Computed values

According to r²SCAN, cleavage along the (110) plane of RuSi (ruthenium monosilicide) (Pm-3m, no. 221) (cleavage across an interplanar gap of 2.06 Å, exposing Ru and Si atoms on each side) has an unrelaxed E_sep (opening δ = 0.15 Å) of 0.166 J/m², an unrelaxed E_sep (opening δ = 0.3 Å) of 0.551 J/m², an unrelaxed E_sep (opening δ = 0.37 Å) of 0.765 J/m², an unrelaxed E_sep (opening δ = 0.45 Å) of 1.011 J/m², an unrelaxed E_sep (opening δ = 0.6 Å) of 1.435 J/m² and an unrelaxed E_sep (opening δ = 0.8 Å) of 1.907 J/m².
At the r²SCAN level, cleavage along the (111) plane of Ru (elemental ruthenium) (Fm-3m, no. 225) (interlayer spacing 2.19 Å at the cleavage plane) shows an unrelaxed E_sep (opening δ = 1.05 Å) of 3.246 J/m², an unrelaxed E_sep (opening δ = 1.4 Å) of 4.041 J/m², an unrelaxed E_sep (opening δ = 1.9 Å) of 4.720 J/m², an unrelaxed E_sep (opening δ = 2.6 Å) of 5.132 J/m², an unrelaxed E_sep (opening δ = 3.6 Å) of 5.306 J/m² and an ideal work of separation (rigid, fully separated) of 5.354 J/m².
At the r²SCAN level, cleavage through a sheet of Ti on Al sites in the (111) plane of Al (Fm-3m) (3.63 Ti per nm² or 1 per 4 primitive cells of the plane, neutral cell, cut between atomic planes 2.30 Å apart) shows an unrelaxed E_sep (opening δ = 0.25 Å) of 0.160 J/m², an unrelaxed E_sep (opening δ = 0.45 Å) of 0.432 J/m², an unrelaxed E_sep (opening δ = 0.52 Å) of 0.538 J/m², an unrelaxed E_sep (opening δ = 0.65 Å) of 0.732 J/m², an unrelaxed E_sep (opening δ = 0.9 Å) of 1.068 J/m² and an unrelaxed E_sep (opening δ = 1.4 Å) of 1.551 J/m².
According to r²SCAN, cleavage along the (110) plane of BN (boron nitride) (F-43m, no. 216) (cleavage across an interplanar gap of 1.28 Å, exposing B and N atoms on each side) has an unrelaxed E_sep (opening δ = 1.4 Å) of 8.557 J/m², an unrelaxed E_sep (opening δ = 1.9 Å) of 9.316 J/m², an unrelaxed E_sep (opening δ = 2.6 Å) of 9.661 J/m², an unrelaxed E_sep (opening δ = 3.6 Å) of 9.783 J/m² and an ideal work of separation (rigid, fully separated) of 9.799 J/m².
At the r²SCAN level, decohesion at a (100) layer of bismuth atoms substituting for silicon in Si (elemental silicon) (Fd-3m, no. 227) (Γ_Bi = 1.69 nm⁻² (1 per 4 primitive 2D cells), cell charge q = 0, cleaved between atomic planes spaced by 1.36 Å) shows an unrelaxed E_sep (opening δ = 2.2 Å) of 3.554 J/m² and an ideal work of separation (rigid, fully separated) of 3.851 J/m².
According to r²SCAN, cleavage along the (311) plane of MgAl2O4 (magnesium aluminium oxide) (Fd-3m, no. 227) (spinel structure, a cut that shares one atomic plane's atoms between the two sides, with O outermost on both sides) (remark: this cut was chosen for its relaxed work, and a flat one may break fewer bonds) has an unrelaxed E_sep (opening δ = 0.15 Å) of 0.199 J/m², an unrelaxed E_sep (opening δ = 0.3 Å) of 0.651 J/m², an unrelaxed E_sep (opening δ = 0.45 Å) of 1.210 J/m², an unrelaxed E_sep (opening δ = 0.51 Å) of 1.443 J/m², an unrelaxed E_sep (opening δ = 0.6 Å) of 1.792 J/m² and an unrelaxed E_sep (opening δ = 0.8 Å) of 2.529 J/m².
According to r²SCAN, decohesion at a (111) layer of gold atoms substituting for copper in Cu (copper) (Fm-3m, no. 225) (Γ_Au = 4.52 nm⁻² (1 per 4 primitive 2D cells), cell charge q = 0, cleaved between atomic planes spaced by 2.06 Å) has an ideal work of separation (rigid, fully separated) of 2.745 J/m².
At the r²SCAN level, cleavage along the (110) plane of InP (indium monophosphide) (F-43m, no. 216) (cleavage across an interplanar gap of 2.09 Å, exposing In and P atoms on each side) shows an unrelaxed E_sep (opening δ = 0.15 Å) of 0.058 J/m², an unrelaxed E_sep (opening δ = 0.3 Å) of 0.201 J/m², an unrelaxed E_sep (opening δ = 0.45 Å) of 0.391 J/m², an unrelaxed E_sep (opening δ = 0.6 Å) of 0.604 J/m², an unrelaxed E_sep (opening δ = 0.64 Å) of 0.662 J/m² and an unrelaxed E_sep (opening δ = 0.8 Å) of 0.891 J/m².